Computed values

- Zn3CdSTe3 (space group Pm), Vac(Cd)^0 (next to 1 S and 3 Te), 32-atom supercell, elemental reference states: GGA-PBEsol formation energy 2.15 eV